When WAl₇Y₂₄O₄₈ (P1) is calculated with DFT-r2SCAN (remark: the magnetic order is undecided), the max. atomic moment is 0.86 μB and the saturation magnetization is 0.03 T.